DFT results

PdBi2 (Pa-3), no spin | DFT-r2SCAN | shear elastic modulus: 17.2 GPa | Young's modulus: 48.3 GPa
Ca2ZnGaAsO3 (P4/nmm) | DFT-HSE06 | calculated direct gap E_g^dir: 1.32 eV | calculated E_g^SOC: 1.22 eV